Computed values

AgErTe$_2$ [P-42$_1$m, No. 113] by HSE06+D3 (remark: 4f levels left out) → calculated E$_g$ 1.36 eV
ordered Mg$_{0.75}$Zn$_{0.25}$S [P-43m, No. 215] by TASK → calculated TASK lowest direct band gap minus fundamental band gap 0.00 eV
BiSbTe$_3$ [R3m, No. 160] by rev-vdW-DF2 → mean atomic volume 33.8 A^3/atom
PtC$_8$S$_4$F$_{12}$ [P2$_1$/c, No. 14] by r²SCAN+D4 → density ρ 2.97 g/cm3, decomposition energy ΔE$_d$ (compound minus competing phases) 162 meV per atom